- orthorhombic AgIn3As2Te2 (Pmc21): r2SCAN+rVV10 bulk elastic modulus 50 GPa
- orthorhombic BaPt3ZnSi4 (Cmcm): DFT (PBEsol) ρ_calc 9.41 g/cm^3, DOS at EF 0.29 per eV per atom
- triclinic B2H2S3 (P-1): a learned potential, which relaxed it where DFT didn't MLIP-relaxed volume 16.87 Å^3/atom, formation energy ΔEf predicted by a machine-learned interatomic potential (MLIP) for its own relaxed structure -0.282 eV per atom, MLIP E_hull (MLIP-relaxed structure) 146 meV atom⁻¹
- tetragonal LuPt2Si2 (P4/nmm): r2SCAN meta-GGA net spin moment 0.00 Bohr magnetons per atom
- tetragonal Ba5Zn2Th2O11 (I4/mmm): r2SCAN meta-GGA average volume per atom 16.9 Å^3/atom
- monoclinic Cs3CoFeO5 (Pm): PBE+U average volume per atom 22.6 Å^3/atom
- orthorhombic CdFe2SiN4 (Pmn21): r2SCAN meta-GGA maximum altermagnetic splitting ΔE_max 0.16 eV, mean altermagnetic band splitting 0.029 eV, stabilization energy of the best altermagnetic state over the best non-altermagnetic state 8.8 meV per magnetic atom
- tetragonal CsMn4P3 (P4/mmm): r2SCAN+rVV10 net spin moment 0.00 Bohr magnetons per atom
- Ca2CdN2 (I4/mmm): r2SCAN+rVV10 average volume per atom 16.9 Å^3/atom
- K3Ag3F13 (P1): PET-OMat, harmonic (on a structure that the potential relaxed and DFT didn't) lowest Γ-point optical phonon frequency from a machine-learned potential (negative if imaginary) 27 cm⁻¹, ω_max(Γ) (MLIP, no LO-TO splitting) 583 cm⁻¹, MLIP-predicted frequency of the softest cell-doubling mode (negative for an unstable mode) 10 cm⁻¹, largest imaginary phonon frequency from a machine-learning potential (given as negative, 0 if none) 0 cm⁻¹, highest phonon wavenumber calculated with a machine-learning force field 602 cm⁻¹, first moment of the normalised phonon DOS from a machine-learned potential 217 cm⁻¹
- monoclinic LiCuB2Se4 (Pc): HSE06 hybrid DFT net spin moment 0.00 Bohr magnetons per atom
- Li2NiMnO4 (P2/m), element: Li: r2SCAN+U energy above hull after full Li removal 162 meV atom⁻¹
- TlFeF4 (P4/mbm): r2SCAN+U+rVV10 average volume per atom 15.0 Å^3/atom
- cubic Rh3Sn (Pm-3m): r2SCAN meta-GGA shear elastic modulus 73 GPa, modulus of elasticity 197 GPa
- YMgAl (R-3m): r2SCAN meta-GGA average volume per atom 22.7 Å^3/atom
- tetragonal lithium gallium selenide (P41212): HSE06 hybrid DFT theoretical Eg 3.11 eV; vs lab value: LiGaSe2 (Pna21): band gap 3.34 eV (single crystal, 298 K)
- SnBr2 (Pnma): r2SCAN+rVV10 average volume per atom 31.2 Å^3/atom
- CuMnF6 (P-1): r2SCAN meta-GGA average volume per atom 11.4 Å^3/atom
- tetragonal FeOsO4 (I41md): r2SCANh site magnetic moment (max.) 3.90 μ_B, magnetization 0.00 T, energy gain of the FM state over the most stable alternative spin configuration -87 meV per magnetic atom
- orthorhombic KYZrS4 (Pmma): r2SCAN+rVV10 formation energy per atom -2.00 eV per atom
- PBrCl4 (P-43m): r2SCAN+D4 net spin moment 0.00 Bohr magnetons per atom
- Mn4Ni2RhPd (I4/mmm): r2SCAN meta-GGA site magnetic moment (max.) 3.83 μ_B, magnetization 0.00 T, magnitude of the spin polarisation of the Fermi-level density of states 0.0 %, energy gain of the FM state over the most stable alternative spin configuration -29 meV per magnetic atom
- Tl4Fe3Cl12 (I4/mmm): r2SCAN+U+rVV10 fit to orders, mean field MFA antiferromagnetic transition temperature T_N by energy-mapping analysis 627 K
- orthorhombic NaMn23O48 (Cmmm): r2SCAN+U ρ_calc 5.07 g/cm^3, energy above the lowest-energy combination of other phases 62 meV atom⁻¹, DOS at EF 0.20 per eV per atom
- double perovskite NaLaMgTeO6: diffusion Monte Carlo on cohesion (with LDA's fixed nodes) DMC cohesive energy 4.78 eV per atom
- RbAgS (Cmcm): r2SCAN meta-GGA net spin moment 0.00 Bohr magnetons per atom
- orthorhombic As2Se2S (Pmn21): HSE06+D3 theoretical Eg 1.10 eV; vs lab value: As2Se2S (amorphous): optical gap 1.62 eV (298 K, photon energy where absorption coefficient is about 8 cm-1, optical transmission)
- monoclinic MgBe2TeO6 (Pc): r2SCAN meta-GGA formation energy per atom -2.18 eV per atom
- cubic Sr2AlOsO6 (Fm-3m): r2SCAN meta-GGA ρ_calc 7.04 g/cm^3, energy above the lowest-energy combination of other phases -52 meV atom⁻¹, E_coh per atom 5.86 eV per atom
- NiPd2F6 (P42/mnm): r2SCAN meta-GGA average volume per atom 13.0 Å^3/atom
- triclinic (N2H4)(Se2Br2)2 (P-1): r2SCAN meta-GGA net spin moment 0.00 Bohr magnetons per atom
- tetragonal ScRu2P2 (I4/mmm): r2SCAN meta-GGA average volume per atom 14.7 Å^3/atom